First-principles data

Al(CH3)2Cl + BBr3 → Al(CH3)BrCl + BBr2CH3 (gas-phase ligand exchange) by PBE0-D3(BJ)//ωB97X-D3(BJ) (remark: not checked against measurements) => reaction enthalpy at 298 K -105.7 kJ/mol
gas-phase proton-transfer reaction GaF3 + PH3 → Ga(PH2)F2 + HF by PW6B95-D3(BJ)//ωB97X-D3(BJ) => reaction enthalpy at 298 K 6.3 kJ/mol
insertion TiBr4(g) + GeH2(g) → Ti(GeH2Br)Br3(g) by PBE0-D3(BJ)//ωB97X-D3(BJ) (remark: the same calculation in ωB97M-V missed its lab check on transition metals' reaction enthalpies; the bond is only partly broken in the product) => reaction enthalpy at 298 K -120.3 kJ/mol
RuCl4 + Al(C2H5)3 → Ru(C2H5)Cl3 + Al(C2H5)2Cl (gas-phase ligand exchange) by r2SCAN-D4//ωB97X-D3(BJ) (remark: not checked against measurements; a ground state's spin is unsure) => reaction enthalpy at 298 K -155.4 kJ/mol